DFT results

RuRhSb₂ (Pmc2₁, no. 26) (element: Sb) was studied in r2SCAN+rVV10, harmonic, where its square root of the one-axis MSD of antimony atoms at 298 K from vdW-corrected r²SCAN equals 0.064 angstrom.
Within r2SCAN+rVV10, harmonic, BaOs2Sb2 (I4/mmm) (element: Sb) is found to have a square root of the one-axis MSD of antimony atoms at 298 K from vdW-corrected r²SCAN of 0.093 angstrom.
Zr₃Ni₃Sb₄ (I4̄3d, no. 220) (element: Sb) was studied in r2SCAN+rVV10, harmonic, where its square root of the one-axis MSD of antimony atoms at 298 K from vdW-corrected r²SCAN equals 0.068 angstrom.